First-principles data

| Formula | Space group | System | Theory | Remark | Result |
|---|---|---|---|---|---|
| (100) defect chalcopyrite HgGa2Se4 surface | - | - | r2SCAN+rVV10 | - | CBM depth below vacuum (semi-local functional) 5.05 eV; E_vac − E_VBM (semilocal DFT) 6.46 eV |
| (111) L12 FeNi3 surface | - | - | DFT (r2SCAN) | - | non-dissociative N2 adsorption energy with the r2SCAN functional -0.23 eV |
| LiY(SeO4)2 | I-4 | - | PBE0 | without LO-TO splitting | highest optical phonon frequency at Γ 887 cm^-1 |
| V12Mo24AlC24 | R-3 | no spin | DFT (r2SCAN) | - | volumetric mass density 7.93 g/cm³; cohesive energy per atom 6.38 eV/atom; density of states at the Fermi level 0.499 per eV per atom |
| Tb2RhAl4Si2 (terbium rhodium aluminum silicide) | I4/mmm | - | DFT (r2SCAN) | - | volumetric mass density 5.78 g/cm³; energy relative to competing phases -23 meV per atom; density of states at the Fermi level 0.26 per eV per atom |
| Sr8Ca15MnSb16 (strontium calcium manganese antimonide) | Cm | - | HSEsol | - | E_f -1.15 eV/atom |
| Al4GeO8 | C2/m | point defect Al_i | the study of a defect (r2SCAN, against HSE06's band edges) | - | formation energy of the defect with the Fermi level at mid-gap, under growth conditions that favour it 4.38 eV; energy to form the interstitial from its elemental reservoir at a mid-gap Fermi level 0.27 eV |
| ScHf4N6 (scandium hafnium nitride) | C2/m | - | DFT (r2SCAN) | - | shear modulus G 157 GPa; tensile modulus 381 GPa |
| Ba2Mg16Ga intermetallic | R3m | - | DFT (r2SCAN) | - | bulk modulus B 33 GPa |
| GdCuS2 (gadolinium copper sulfide) | P2_1/c | - | hybrid DFT (HSE06) | - | calculated band gap 2.18 eV |
| Zn(IO3)(OH) | Cc | - | r2SCAN+rVV10 | - | atomic volume 13.8 Å3/atom |
| Mg8AlSb7F40 | P1 | (101) surface | DFT (r2SCAN) | - | specific surface energy 0.47 J m-2 |